* BaYPt<sub>2</sub>Ga<sub>2</sub> intermetallic in No. 164: r2SCAN states at Fermi level with spin-orbit coupling 0.45 per eV per atom